With rev-vdW-DF2, we obtain for CHOH on Mo(110) with 3.6 preadsorbed PF₃ per nm² (simulation cell of 1.12 nm² in the surface plane) (remark: this method missed its lab check on clean surfaces) a formation energy referenced to gas-phase CH₄, H₂O and H₂ of 0.76 eV.

Calculations on a single silicon vacancy near the boundary between SiO₂ and (001) Si₀.₇₅Ge₀.₂₅ epitaxially strained to Si (2.2 Å into Si₀.₇₅Ge₀.₂₅ from interface 1, site bonded to 1 Ge + 3 Si, EF at the Si₀.₇₅Ge₀.₂₅ VBM, against Si) with DFT (r2SCAN) (remark: one site in one model; includes a wider rearrangement of the stack; the carrier is trapped on other atoms nearby; its rebonding leaves an atom further out short of a bond; not converged with the cell's size; not checked against measurements) yield an E^f (q = -1) of 2.40 eV.

Calculations on an atom of molybdenum bound to the silicon-terminated (110) face of Mo₃Si already covered with 5.9 oxygen atoms per square nanometer (simulation cell of 1.35 nm² in the surface plane) with RPBE//rev-vdW-DF2 (remark: the same calculation in rev-vdW-DF2 missed its lab check on clean surfaces; the layer rearranges into a higher form than its reference, and a lower one may exist) yield a formation energy relative to Mo(s) of 0.74 eV and a shift in adsorption energy vs. the clean surface (positive if weaker) of -0.35 eV.

With rev-vdW-DF2, we obtain for an adsorbed H atom on the Al-terminated RuAl(100) surface precovered with 6.5 CH₃/nm² (simulation cell of 1.07 nm² in the surface plane) (remark: this method missed its lab check on clean surfaces) an energy of formation from H₂(g) of -0.36 eV and a shift in adsorption energy vs. the clean surface (positive if weaker) of -0.17 eV.

With RPBE//rev-vdW-DF2, we obtain for MeCp-precovered Ru(0001) (1.9 ligands/nm²) with adsorbed CH₂OH (simulation cell of 1.59 nm² in the surface plane) (remark: the same calculation in rev-vdW-DF2 missed its lab check on clean surfaces) a formation energy referenced to gas-phase CH₄, H₂O and H₂ of 1.89 eV.

With hybrid DFT (HSE06), we obtain for the H interstitial near the SiO₂/4H-SiC(11̄00) interface (1.8 Å into amorphous SiO₂ from interface 2, bonded to 1 O at charge +1 and to 1 O at charge -1, EF at the VBM of 4H-SiC, relative to H₂ molecules) (remark: one site in one model; involves a charge that breaks a bond of the interface's own; the H stays a proton, with its electrons on the stack's own atoms; not checked against measurements) an E^f (q = 0) of -0.02 eV and an E^f (q = -1) of 1.48 eV.

With HISS, we obtain for W on Hf's site near the interface of amorphous HfO2 on monolayer WS2 (2.3 Å into the amorphous HfO2 from interface 1, at a site bonded to 6 O, Fermi level at the VBM of monolayer WS2, against bcc W and hcp Hf) (remark: one site in one model; not converged with the cell's size; a hybrid's energy for a metal is a doubtful reference; not checked against measurements) an E^f (q = +2) of 1.21 eV.

Calculations on SiHI₂ on the Si-terminated tetragonal WSi₂(112) surface at an initial F coverage of 14.5 atoms/nm² (simulation cell of 1.24 nm² in the surface plane) with RPBE//rev-vdW-DF2 (remark: the same calculation in rev-vdW-DF2 missed its lab check on clean surfaces; the surface itself rearranges; the layer rearranges into a higher form than its reference, and a lower one may exist; the layer has a lower arrangement that the search missed; may include a further rebuilding of the surface) yield a formation energy referenced to gas-phase HI, SiH₄ and H₂ of -0.25 eV.

Calculations on CHC(CF₃)(O)O on Ir(100) with rev-vdW-DF2 (remark: this method missed its lab check) yield a reaction energy of formation from gaseous CH₄, H₂O, HF and H₂ of 4.98 eV.

Calculations on SiH₂I adsorbed on the CO-precovered (3.4 nm⁻²), Co/Si-terminated CoSi(100) surface (simulation cell of 1.17 nm² in the surface plane) with r2SCAN+rVV10//rev-vdW-DF2 (remark: the same calculation in rev-vdW-DF2 missed its lab check on clean surfaces; the slab's lower magnetic state isn't used) yield a formation energy referenced to gas-phase SiH₄, HI and H₂ of -3.13 eV and a shift in adsorption energy vs. the clean surface (positive if weaker) of -0.11 eV.

With rev-vdW-DF2, we obtain for SiCl₂SiCl₃ adsorbed on Si-terminated IrSi(011) (axes b < a < c) with 10.2 P per nm² adsorbed beforehand (simulation cell of 1.57 nm² in the surface plane) (remark: this method missed its lab check on clean surfaces; the surface itself rearranges; an adsorbed state may be short-lived) a formation energy referenced to gas-phase HCl, SiH₄ and H₂ of -4.73 eV and a shift in adsorption energy vs. the clean surface (positive if weaker) of 1.06 eV.

Calculations on incoming O atom adsorbed on Rh(111) with 11.9 F per nm² already on the surface (simulation cell of 1.01 nm² in the surface plane) with RPBE//rev-vdW-DF2 (remark: the same calculation in rev-vdW-DF2 missed its lab check on clean surfaces) yield a formation energy (reference species: H₂O(g), H₂(g)) of 1.60 eV and a shift in adsorption energy vs. the clean surface (positive if weaker) of 0.99 eV.